{"compound": "the reaction CHCO* → CH* + CO* on Pt(111)", "method": "harmonic transition-state theory on optB88-vdW//rev-vdW-DF2", "remark": "the same calculation in rev-vdW-DF2 missed its lab check on barriers", "log10 of the forward rate coefficient in s⁻¹ at 200 °C": 5.6, "log10 of the forward rate coefficient in s⁻¹ at 300 °C": 7.0, "log10 of the forward rate coefficient in s⁻¹ at 400 °C": 8.0, "log₁₀(k_−1/s⁻¹), reverse step, per site with θ = 1 for each reacting adsorbate, T = 300 °C": -1.8}
{"compound": "diffusion of the Cu vacancy along the (211) twin boundary in θ-CuAl2", "method": "PBEsol", "remark": "not checked against measurements", "activation energy for migration along [011̄] [eV]": 0.88, "in-plane diffusion barrier ⊥ [011̄] [eV]": 0.88, "minimum migration barrier over directions, relative to the bulk value [eV]": 0.10, "migration barrier in the easiest direction minus the bulk's, plus the segregation energy [eV]": -0.23}
{"compound": "tungsten", "space_group": "Im3̄m", "system": "Al on W's site at the 1/2⟨111⟩ 71° mixed dislocation, Burgers vector 1/2⟨111⟩, line along ⟨111⟩, glide plane (110), one defect per 8.2 Å of line", "method": "r²SCAN on PBEsol geometries", "remark": "this method missed its lab check", "binding energy to the dislocation (positive = attractive) [eV]": 0.69}
{"compound": "gaseous SiEt(NMe2)3", "system": "name: tris(dimethylamino)(ethyl)silane", "method": "binary-encounter-Bethe (BEB) theory on Hartree-Fock orbitals with an ωB97M-V threshold", "remark": "not checked against measurements", "electron-impact total ionization cross section (TICS) at 50 eV [Å²]": 29.4, "electron-impact total ionization cross section (TICS) at 70 eV [Å²]": 31.4, "electron-impact total ionization cross section (TICS) at 100 eV [Å²]": 30.7, "electron-impact total ionization cross section (TICS) at 200 eV [Å²]": 24.4, "electron-impact total ionization cross section (TICS) at 500 eV [Å²]": 14.3, "electron-impact total ionization cross section (TICS) at 1000 eV [Å²]": 8.67}